Task: estimate the hybrid DFT (HSE06) result for monoclinic Pb5HgSe6 (space group C2/m) (under biaxial strain of +0.75% in the (001) plane).
Answer: calculated direct band gap 1.259 eV, total energy per atom referenced to zero strain 0.615 meV per atom and mean biaxial stress (tension positive) 0.486 GPa

Task: estimate the HSE12s result for a 2D sheet of Sn4Se3Te (biaxial strain ε∥ = +1.5%).
Answer: ionization energy 4.8 eV

Q: What does DFT (PBEsol) give for PtTl2F6 (space group P-3m1) (-3% uniaxial strain along [1-100])?
A: The calculated band gap is 2.2 eV.

Task: estimate the DFT (r2SCAN) result for tetragonal BaCaTa2O6 (space group P4/mmm).
Answer: formation energy -3.1 eV atom⁻¹

Task: estimate the DFT (PBEsol) result for cubic FeCoAl4O8 (space group F-43m) (remark: not the ground state).
Answer: mean atomic volume 10 Å3/atom

Task: estimate the DFT (PBEsol) result for Sc4ZrCd5 (space group P4/mmm) (on the lattice of Sc4ZrZn5).
Answer: calculated band gap 0.0 eV

Q: What does HSE06+D3(BJ) give for monoclinic InSbS (space group C2/m)?
A: The calculated band gap is 1.3 eV.

Task: estimate the DFT (PBEsol) result for rhombohedral Rb2Pb2AsP (space group R3m) (fixed Cs2Pb2AsP cell).
Answer: hole eff. mass (directional harmonic avg.) 0.447 mₑ

Task: estimate the DFT (PBEsol) result for tetragonal TiZnCd2 (space group P4/mmm) (remark: doubtful: differences from other cells or methods may come from unequal k-meshes, smearings or other settings).
Answer: GH 37.12 GPa, E_VRH 98.71 GPa, elastic modulus C11 119.1 GPa, elastic modulus C12 97.87 GPa, elastic modulus C13 75.78 GPa and elastic modulus C33 132.7 GPa

Q: What does rMS-RPBEl give for monoclinic Fr3YLu2S6 (space group C2/m) (under an applied pressure of 2 GPa)?
A: The calculated band gap is 2.3 eV.

Task: estimate the DFT (r2SCAN) result for tetragonal YLu2Cu3 (space group P4/mmm) (fixed YLu2Au3 cell).
Answer: nearest-neighbor distance averaged over all atoms 3.035 angstrom and average nearest-neighbor distance at the 14-coordinate Cu site 3.263 angstrom

Task: estimate the DFT (PBEsol) result for monoclinic PtPdV6Si4 (space group Pm).
Answer: mean atomic volume 13 Å3/atom

Q: What does DFT (PBEsol) give for tetragonal Ti4FeAl5 (space group P4/mmm)?
A: The a-axis lattice constant is 2.817 angstrom, the c lattice constant is 18.81 angstrom, the density ρ is 4.253 g/cc and the nearest-neighbor distance averaged over all atoms is 2.698 angstrom.

Q: What does r²SCAN+rVV10 give for trigonal Sn2MoSe2Te4 (space group P3m1)?
A: The density ρ is 6.881 g/cc, the nearest-neighbor distance averaged over all atoms is 3.071 angstrom, the a-axis lattice constant is 3.339 angstrom, the c lattice constant is 25.04 angstrom and the average nearest-neighbor distance at the 6-coordinate Sn site is 3.338 angstrom.

Task: estimate the PET-OMat-S (machine-learned potential) result for tetragonal Ta3Mo4 (space group I4/mmm).
Answer: bulk modulus K 228 GPa

Q: What does DFT (r2SCAN) give for monoclinic PtPdGeSi (space group Pm)?
A: The formation energy is -0.5 eV atom⁻¹.